First-principles data

1. rutile GeO2 (space group P42/mnm), Cu on Ge's site, charge -2, spin 1/2, about C2h symmetry, nucleus: Ge with 6 O at 1.83 to 1.96 Å, 3.38 Å from the atom with the most spin, mean of 2 alike: r²SCAN on HSE06 geometries local spin population from Voronoi analysis 0.002 electrons